Formula & System & Theory & Remark & Isotropic ¹⁷⁷Hf hyperfine coupling a [MHz] & Axial ¹⁷⁷Hf hyperfine coupling b (A∥ = a + 2b) [MHz] \\
\hline
baddeleyite-type hafnia & substitutional manganese on the hafnium site, charge -1, spin 2, about C1 symmetry, nucleus: Hf with 7 O at 2.04 to 2.25 Å, 3.1 Å from the atom with the most spin & HSE06 & hardly checked against measurements for such a metal; the isotropic part lacks core polarization & 4.81 & 0.29 \\